Computed values

monoclinic SeO3 (selenium trioxide) in C2/m | PBE+D3(BJ) | calculated band gap: 2.11 eV
Li2O in Fm-3m, (110) surface, 8.2 Å film | PW91 | calculated band gap: 3.34 eV; vs measured: bulk Li2O (Fm-3m): band gap = 8.0 eV (single crystal)
In2SeS in P-3m1 | DFT (PBE) | calculated band gap: 0.53 eV
monoclinic AlInGa2Sb2As2 in Pm | revPBE+D3(BJ) | calculated band gap: 0.00 eV
Ga4TeSe3 in P2/m, sheet, 1 layer | HSEsol | calculated band gap: 2.39 eV
cubic Rb2KScH6 in Fm-3m | DFT (PBE) | calculated band gap: 2.95 eV
(001)-oriented B20 cobalt monosilicide surface, 11.1 Å film | DFT (PBE) | calculated band gap: 0.00 eV
(010)-oriented orthorhombic CoPtGeSi surface in Pmc2_1, 6.0 Å film | r2SCAN+rVV10 | calculated band gap: 0.00 eV